DFT results

Within r2SCAN+rVV10, the reaction Mg-O + HF → Mg-F + H-O of one molecule with one Mg-O bond in CaMgSi₂O₆ in non-crystalline form (at one 1.9 Å bond picked for a low transition state, with the attacked Mg bonded to 4 O, and the leaving O to 1 Si and 1 Mg at an angle of 141° to the bond, in the product) (remark: a learned potential made the glass; other bonds change too; the molecule falls apart with no barrier; the attacked bond doesn't fully break) is found to have a Bader charge of the attacked Mg of 1.70 e, a Bader charge of the leaving O of -1.51 e, a Bader charge of the molecule's F of -0.85 e and a Bader charge of the transferred H of 0.66 e.